Simulation summary

monoclinic Ag4Cu (C2/c) | LDA | density of states N(E) averaged over approximately E_F ± 0.2 eV: 0.257 states/eV per atom
GeS, sheet | r2SCAN+SOC (remark: doubtful) | ionisation energy: 6.7 eV
tetragonal In4P2AsSb (I-4), Se incorporated on the As sublattice, 1 in 5 | HSE (remark: doubtful: it includes the strain energy of another functional's geometry) | substitution energy: 0.0 eV
orthorhombic CaZn (Cmcm), neutral Zn vacancy, 24-atom cell | r2SCAN+D4 | density of states N(E) averaged over approximately E_F ± 0.4 eV: 0.732 states/eV per atom
TaIr, (101)-oriented film, about 11 Å thick ({210} on the underlying cubic axes), with Pd for the outermost Ir | GGA-PBEsol | WF: 4.7 eV
AgAlS2 (P3m1) | DSH | theoretical maximum gap around the Fermi energy: 3.099 eV | theoretical electronic gap between occupied and empty levels: 3.099 eV [expt.: AgAlS2 (chalcopyrite, I-42d): band gap 3.13 eV]
In2TeSe (R-3m), P substituting for Se, 14.3% P | r²SCAN | lattice parameter a: 4.264 Å | lattice parameter c: 20.77 Å | ⟨d_NN⟩ (dopant site, 6-fold coordination): 2.811 Å | volumetric strain based on volume per atom: -1.595 %
ZrSe2Cl2, 2D sheet | HISS | ionisation energy: 6.8 eV
orthorhombic Y3CTe (Cmcm), (100) surface plane, 7.6 Å film | r²SCAN (remark: doubtful: the average over energy may be far from the value at the Fermi level itself, and can even change the other way) | density of states N(E) averaged over approximately E_F ± 0.2 eV: 0.491 states/eV per atom
tetragonal Ta4In (I4/m), (001) surface plane, 6.9 Å film | N12-SX (remark: doubtful: it includes the strain energy of another functional's geometry) | surface formation energy: 2.8 J m⁻²
CaO, K incorporated on the Ca sublattice, 1 in 16 | r2SCAN+rVV10 | net spin magnetic moment per cell: 1 Bohr magnetons | largest on-site spin moment: 0.128 Bohr magnetons
tetragonal LaAgSb2 (P4/nmm), (100) surface plane, 4.4 Å film | GGA-PBEsol | WF: 4.3 eV
monoclinic RbTlCdSe2 (C2/m), (010) surface plane, 6.6 Å film | GGA-PBEsol | theoretical energy gap: 1.5 eV
monoclinic HfSn2S5Se (Cm) | PET-MAD-S 1.6+D3(BJ) (machine-learned potential) | VRH shear modulus G: 21.21 GPa | VRH Young's modulus: 53.16 GPa | frequency of the highest optical mode at Γ in the computed cell: 334.1 cm^-1 | alloy formation enthalpy from the Cm parent compounds Hf3S5Se and Sn3S5Se: 16.21 meV atom⁻¹ | Poisson's ratio ν_H in the Hill approximation: 0.253
monoclinic Si3CGe2 (Cm) | HSE | density of states N(E) averaged over approximately E_F ± 0.4 eV: 0.014 states/eV per atom
trigonal TaSn4Se10 (P-3m1), neutral Se vacancy (site 5 of 5), 45-atom cell, from the pure elements | optB88-vdW (remark: doubtful: it includes the strain energy of another functional's geometry) | formation enthalpy: 1.0 eV
CaIrO3-type NaZnF3, neutral interstitial H atom, 30-atom cell | HSE (remark: doubtful) | net spin magnetic moment per cell: 0.000 Bohr magnetons | largest on-site spin moment: 0.000 Bohr magnetons
tetragonal Zr3Mn2Au (P4/mmm), (110) surface plane, 8.9 Å film | r²SCAN | density of states N(E) averaged over approximately E_F ± 0.2 eV: 0.792 states/eV per atom | spin polarization P close to the Fermi level: -1.81 % | largest on-site spin moment: 3.658 Bohr magnetons
trigonal NbW4CN4 (P3m1), P incorporated on the N sublattice (site 3 of 4), 25% P | OFR2 | density of states N(E) averaged over approximately E_F ± 0.4 eV: 0.468 states/eV per atom
triclinic InSbSTe2 (P1), neutral In vacancy (site 2 of 2), 30-atom cell | r2SCAN+D3(BJ) | mean outward displacement of first-shell atoms from the defect site: -0.116 Å | displacement d_max of the most displaced host atom: 1.009 Å
rhombohedral CrTi2ZrN4 (R3m), (11-20) surface plane, 7.6 Å film | GGA-PBEsol | average nearest-neighbour interatomic distance: 2.012 Å | separation of the film's two opposite outermost atomic planes: 6.223 Å | minimum interatomic distance: 1.894 Å
orthorhombic LaRu2AlO6 (Pmn2_1), (110) surface plane, 8.9 Å film | GGA-PBEsol | surface formation energy: 1.2 J m⁻²
orthorhombic Ti4Nb12GaB15 (Fmm2) | r2SCAN+rVV10 | density of states N(E) averaged over approximately E_F ± 0.4 eV: 0.284 states/eV per atom
tetragonal Co9B2Si4 (I-42m), neutral Co vacancy (12-fold site), 30-atom cell | HSE03 | density of states N(E) averaged over approximately E_F ± 0.4 eV: 0.202 states/eV per atom | spin polarization P close to the Fermi level: 27.16 % | net spin magnetic moment per cell: 15 Bohr magnetons | largest on-site spin moment: 1.418 Bohr magnetons
orthorhombic RbKAu2S2 (Amm2), As incorporated on the S sublattice (6-fold site), 1 in 8 | LDA (remark: doubtful: it includes the strain energy of another functional's geometry) | substitution energy: 1.9 eV
monoclinic Ni2AlP (P2_1/c), (010) surface plane, 5.4 Å film | HISS | theoretical energy gap: 0.0 eV
trigonal Ni4Ag3In3 (P-3m1), Pb incorporated on the In sublattice (11-fold site), 1 in 9 | r2SCAN+SOC | density of states N(E) averaged over approximately E_F ± 0.4 eV: 0.561 states/eV per atom
rhombohedral BeZn4S3Te2 (R3m), (11-20) surface plane, 3.9 Å film | r²SCAN | surface formation energy: 0.2 J m⁻²
trigonal Rb2LiAlF6 (P-3m1), Si incorporated on the Al sublattice, 1 in 6 | r²SCAN (remark: doubtful) | substitution energy: 5.8 eV
hexagonal MgGa (P-6m2), (11-20) surface plane, 6.3 Å film | vdW-DF2 (remark: doubtful) | density of states N(E) averaged over approximately E_F ± 0.2 eV: 0.417 states/eV per atom
orthorhombic Hf3PdNiSi3 (Amm2), neutral Hf vacancy (next to 6 Hf, 4 Ni and 5 Si), 48-atom cell, from the pure elements | LDA (remark: doubtful: it includes the strain energy of another functional's geometry) | formation enthalpy: 4.2 eV
tetragonal Cu4As (I4/m) | GGA-PBEsol | formation enthalpy: 0.0 eV per atom